First-principles data

| crystal | method | remark | index of refraction (n) for 633 nm light |
|---|---|---|---|
| amorphous ITO (Sn:In = 63:37) | r2SCAN with HSE06's shift | a learned potential made the glass | 2.104 |
| amorphous IGTO (In:Sn:Ga = 58:27:15) | r2SCAN with HSE06's shift | a learned potential made the glass | 2.099 |
| amorphous Si-Ti-O (cation ratio Si:Ti = 94:6) | r2SCAN with HSE06's shift | a learned potential made the glass | 1.494 |
| amorphous IGZO (In:Zn:Ga = 38:35:27) | r2SCAN with HSE06's shift | a learned potential made the glass | 2.052 |
| amorphous Si:H (36 at.% H, ρ = 2.053 g/cm³) | r2SCAN with HSE06's shift | a learned potential made the glass; this method failed a lab check: refractive index | 3.479 |
| amorphous Zn53Ga47 oxide | r2SCAN with HSE06's shift | a learned potential made the glass | 1.952 |
| amorphous zinc tin aluminum gallium oxide (Sn/(Zn+Sn+Al+Ga) = 0.31, Al/(Zn+Sn+Al+Ga) = 0.19, Ga/(Zn+Sn+Al+Ga) = 0.1) | r2SCAN with HSE06's shift | a learned potential made the glass | 1.946 |
| amorphous Ga91Mg9 oxide | r2SCAN with HSE06's shift | a learned potential made the glass | 1.874 |
| amorphous ITO (In:Sn = 95:5) | r2SCAN with HSE06's shift | a learned potential made the glass | 2.162 |
| amorphous IGZO (Zn:In:Ga = 66:21:13) | r2SCAN with HSE06's shift | a learned potential made the glass | 2.085 |
| amorphous zinc gallium tin indium oxide (Ga/(Zn+Ga+Sn+In) = 0.15, Sn/(Zn+Ga+Sn+In) = 0.14, In/(Zn+Ga+Sn+In) = 0.11) | r2SCAN with HSE06's shift | a learned potential made the glass | 2.058 |
| amorphous ITZO (In:Zn:Sn = 46:33:21) | r2SCAN with HSE06's shift | a learned potential made the glass | 2.120 |